Computed values

formula  space group  system  theory  density of states within about 0.4 eV of the Fermi level [states/eV per atom]  spin polarisation near the Fermi level [%]  net spin moment of the cell [μB]  largest spin moment on one atom [μB]
Heusler NbCo2Al  Fm-3m  Mg at the Co position, 12.5% Mg substitution  r2SCAN  0.214  67.18  6.994  1.366